Formula, Case, Method, Remark, Quadrupole coupling C_Q of ¹¹⁵In [MHz]
amorphous InGaZnO_x (In/Ga/Zn molar ratio 5/1/3), "In atom (bonded to 6 O; 3.61 Å from the defect) at interstitial H (charge +1; as a hydroxyl; nearest metals Zn at 2.6 Å, In at 2.6 Å, In at 2.7 Å, In at 2.7 Å and In at 2.8 Å)", LAK on r2SCAN geometries, "such values missed their lab check, which had only other elements; a learned potential made the glass", 249
amorphous In-Ga-Zn oxide (In:Ga:Zn = 2:3:1), "In atom (bonded to 5 O at 2.06 to 2.22 Å), defect-free, quenched sample 4", r2SCAN with semicore states, "such values missed their lab check, which had only other elements; a learned potential made the glass; the sign means little, as η is near 1", 154
amorphous In-Ga mixed oxide with a molar In-to-Ga ratio of 3:1, "In atom (bonded to 5 O; 3.44 Å from the defect) at an O vacancy (charge +2; the missing O was bonded to 3 In; nearest metals In at 2.5 Å, In at 2.6 Å, In at 2.9 Å, Ga at 3.1 Å and In at 3.2 Å)", HSE06 on r2SCAN geometries, "such values missed their lab check, which had only other elements; a learned potential made the glass; includes a lasting rearrangement of the glass", -335
amorphous InGaZnO_x (In/Ga/Zn molar ratio 10/1/1), "In atom (bonded to 6 O; 2.29 Å from the defect) at an O vacancy (charge +2; the missing O was bonded to 4 In; nearest metals In at 2.0 Å, In at 2.2 Å, In at 2.3 Å, In at 2.3 Å and Ga at 3.4 Å)", LAK on r2SCAN geometries, "such values missed their lab check, which had only other elements; a learned potential made the glass", -132